| crystal | space group | method | result | measured |
|---|---|---|---|---|
| 4Hb-tantalum disulfide | P6_3/mmc | r2SCAN+rVV10 | G-modulus 35.2 GPa; elastic modulus (E) 86.3 GPa; lateral contraction ratio ν 0.22; volumetric mass density 7.01 g/cm^3; incompressibility K 37.9 GPa; A^U 4.7 | TaS2 (hexagonal): density 6.86 g/cm³ (298 K) |
| SrNa2Br2Cl2 | C2/m | HSE06 hybrid DFT | calculated minimum vertical gap between the valence and conduction bands 5.38 eV; calculated E_g (with SOC) 5.29 eV | - |
| C6H22B10Ge2 | P2/c | r2SCAN+rVV10 | C 2p orbital occupancy per atom 3.4; centre of gravity of the occupied C 2p states with respect to the top of the valence band -3.76 eV; H 1s orbital occupancy per atom 0.8; centre of gravity of the occupied H 1s states with respect to the top of the valence band -4.00 eV | - |
| C6H15ClN2S | P-1 | r2SCAN+rVV10 | C 2p orbital occupancy per atom 2.9; centre of gravity of the occupied C 2p states with respect to the top of the valence band -5.52 eV; H 1s orbital occupancy per atom 0.6; centre of gravity of the occupied H 1s states with respect to the top of the valence band -5.58 eV; N 2p orbital occupancy per atom 3.2; centre of gravity of the occupied N 2p states with respect to the top of the valence band -6.51 eV | - |
| VHgF6 | R-3 | r2SCAN meta-GGA | electron DOS mass m_de 3.7 m_e; electron effective density of states (Nc) at 300 K 1.8e+20 cm^-3; ΔE to next CB (same spin) 0.11 eV; valence-band density-of-states effective mass 28 m_e; VB effective density of states at 300 K 3.7e+21 cm^-3; energy separation to the next valence band of the same spin 2.11 eV | - |
| WScF6 | R-3 | r2SCAN+U | K_0 12 GPa | - |
| Al3Ta2Y4C3 | C2/c | r2SCAN meta-GGA | plasma energy ħω_p 2.43 eV; rms electron group velocity at E_F 3.56 ×10⁵ m/s; ρ·λ 31.1 ×10⁻¹⁶ Ω m²; ħω_p,min 1.37 eV; largest principal value of ω_p 2.89 eV; ρ × λ (best axis) 22.6 ×10⁻¹⁶ Ω m² | - |
| WTa12O33 | C2 | r2SCAN meta-GGA | electric field gradient V_zz at W 19.0 ×10²¹ V/m²; asymmetry parameter of the electric field gradient at W 0.21 | - |
| AgS | P63/mmc | r2SCAN meta-GGA | nearest-neighbour spacing d(S–S) 2.06 Å; Ag–S nearest-neighbor distance 2.41 Å | - |
| Cu6GaSi | Pmm2 | r2SCAN meta-GGA | imaginary part of the dielectric constant due to interband transitions at 3 eV 15; imaginary part of the dielectric constant due to interband transitions at 5 eV 7.2 | - |
| Zr2NiPdAg2In2 | P-4m2 | r2SCAN meta-GGA | Zr–Ag nearest-neighbor distance 2.82 Å; Zr–Ni nearest-neighbor distance 2.82 Å; Ag–In nearest-neighbor distance 2.84 Å; Ni–In nearest-neighbor distance 2.84 Å; Pd–In nearest-neighbor distance 2.88 Å | - |
| Mn2CaCl6 | C2/m | r2SCAN+U+rVV10 | total magnetic moment per atom 1.11 μB per atom | - |
| PtCoFe4Si2 | P-4m2 | r2SCAN meta-GGA | optical absorption per unit volume of a small spherical particle in water between 400 and 700 nm 17 μm²/μm³; optical absorption per unit volume of a small spherical particle in water between 700 and 1350 nm 5.3 μm²/μm³ | - |
| RhGdTe | F-43m | r2SCAN meta-GGA | total magnetic moment per atom 2.33 μB per atom | - |
| Ga4Pd2Sc3 | C2/m | r2SCAN meta-GGA | average volume of scandium atoms by Bader partitioning 11.4 Å^3; average volume of palladium atoms by Bader partitioning 22.6 Å^3; average volume of gallium atoms by Bader partitioning 19.1 Å^3 | - |
| Ga4V2Ca | I4/mmm | r2SCAN meta-GGA | V quadrupolar coupling constant C_Q (absolute value) 5.44 MHz; highest nuclear quadrupole resonance frequency of vanadium 1.17 MHz; electric field gradient V_zz at Ga -7.57 ×10²¹ V/m²; asymmetry parameter of the electric field gradient at Ga 0.45; Ga quadrupolar coupling constant C_Q (absolute value) 31.3 MHz; highest nuclear quadrupole resonance frequency of gallium 16.2 MHz | - |